Calculated properties

Ba(VO)2(PO4)2 [P21/c, #14] by r2SCAN+U and HSE06 → maximum polar LO phonon wavenumber 1201 1/cm